Simulation summary

crystal  space group  theory  result
Ga₃O₇P  R3m  DFT (r2SCAN)  Ga RMS displacement per axis at 298 K 0.066 Å; P RMS displacement per axis at 298 K 0.067 Å; O RMS displacement per axis at 298 K 0.092 Å
Ga₂CaSe₂S₂  Cccm  DFT (r2SCAN)  Ca RMS displacement per axis at 298 K 0.143 Å; Ga RMS displacement per axis at 298 K 0.105 Å; Se RMS displacement per axis at 298 K 0.105 Å; S RMS displacement per axis at 298 K 0.111 Å
Sr2MgAs2  Cmc21  r2SCAN+rVV10  Sr RMS displacement per axis at 298 K 0.105 Å; Mg RMS displacement per axis at 298 K 0.103 Å; As RMS displacement per axis at 298 K 0.096 Å
Na14Cd2O9  P-3  DFT (r2SCAN)  Na RMS displacement per axis at 298 K 0.114 Å; Cd RMS displacement per axis at 298 K 0.091 Å; O RMS displacement per axis at 298 K 0.099 Å
La₃ONSe₂  C2/m  DFT (r2SCAN)  La RMS displacement per axis at 298 K 0.082 Å; O RMS displacement per axis at 298 K 0.093 Å; N RMS displacement per axis at 298 K 0.090 Å; Se RMS displacement per axis at 298 K 0.105 Å
lanthanum bismuth oxide (LaBiO₄)  C2/c  DFT (r2SCAN)  La RMS displacement per axis at 298 K 0.071 Å; Bi RMS displacement per axis at 298 K 0.066 Å; O RMS displacement per axis at 298 K 0.089 Å
cadmium thallium antimonide (Cd₃Tl₂Sb₃)  C2/m  r2SCAN+rVV10  Cd RMS displacement per axis at 298 K 0.162 Å; Tl RMS displacement per axis at 298 K 0.191 Å; Sb RMS displacement per axis at 298 K 0.137 Å
gold aluminum sulfide (AuAlS₂)  P6₃/mmc  DFT (r2SCAN)  Au RMS displacement per axis at 298 K 0.123 Å; Al RMS displacement per axis at 298 K 0.087 Å; S RMS displacement per axis at 298 K 0.081 Å